DFT results

According to r²SCAN-D4//PBE0-D3(BJ), the gas-phase reaction Rh(thd)(cod) → Rh(thd) + cod (cod: 1,5-cyclooctadiene, thd: 2,2,6,6-tetramethyl-3,5-heptanedionato) (remark: not checked against measurements; the functionals disagree widely; a ground state's spin is unsure; the program warned about an electronic state) has a bond dissociation enthalpy at 298 K of 400.2 kJ mol⁻¹.
According to r²SCAN-D4//PBE0-D3(BJ), the gas-phase reaction Mo(CO)3 → Mo(CO)2 + CO (remark: this method missed its lab check) has a bond dissociation enthalpy at 298 K of 273.5 kJ mol⁻¹.
At the r²SCAN-D4//PBE0-D3(BJ) level, the gas-phase reaction Si2Cl6 → SiCl3 + SiCl3 shows a bond dissociation enthalpy at 298 K of 290.7 kJ mol⁻¹.
At the ωB97M(2)//PBE0-D3(BJ) level, the gas-phase reaction SiCl2(PH3) → SiCl2 + PH3 (remark: not checked against measurements) shows a bond dissociation enthalpy at 298 K of 28.7 kJ mol⁻¹.
At the CCSD(T)//PBE0-D3(BJ) level, the gas-phase reaction Fe(C2Me2)(CO)4 → Fe(CO)4 + butyne (C2Me2: 2-butyne, butyne: 2-butyne) (remark: a ground state's spin is unsure; a large T1 diagnostic) shows a bond dissociation enthalpy at 298 K of 148.5 kJ mol⁻¹.
According to ωB97M(2)//PBE0-D3(BJ), the gas-phase reaction ZnMe(SiH3) → ZnMe + SiH3 has a bond dissociation enthalpy at 298 K of 293.3 kJ mol⁻¹.
At the ωB97M(2)//PBE0-D3(BJ) level, the gas-phase reaction WCl2 → WCl + Cl (remark: a ground state's spin is unsure) shows a bond dissociation enthalpy at 298 K of 443.5 kJ mol⁻¹.
According to CCSD(T)//PBE0-D3(BJ), the gas-phase reaction ZnMe(SiMe3) → ZnMe + SiMe3 has a bond dissociation enthalpy at 298 K of 291.8 kJ mol⁻¹.
At the r²SCAN-D4//PBE0-D3(BJ) level, the gas-phase reaction NbCl4I → NbCl4 + I (remark: not checked against measurements) shows a bond dissociation enthalpy at 298 K of 159.6 kJ mol⁻¹.
At the PBE0-D3(BJ) level, the gas-phase reaction Si(allyl)(NMe2)3 → Si(NMe2)3 + allyl (remark: not checked against measurements) shows a bond dissociation enthalpy at 298 K of 299.7 kJ mol⁻¹ and a ΔS_rxn at 298 K and 1 bar of 196 J/(mol K).
According to CCSD(T)//PBE0-D3(BJ), the gas-phase reaction PdCl2(cod) → PdCl2 + cod (cod: 1,5-cyclooctadiene) (remark: not checked against measurements; spin-orbit coupling is treated only roughly; a large T1 diagnostic) has a bond dissociation enthalpy at 298 K of 305.0 kJ mol⁻¹.
According to ωB97M-V//PBE0-D3(BJ), the gas-phase reaction SF → S + F (remark: not checked against measurements) has a bond dissociation enthalpy at 298 K of 361.6 kJ mol⁻¹, a Gibbs free energy of reaction at 298 K and 1 bar of 331 kJ mol⁻¹, a Gibbs free energy of reaction at 500 K and 1 bar of 310 kJ mol⁻¹ and a Gibbs free energy of reaction at 700 K and 1 bar of 289 kJ mol⁻¹.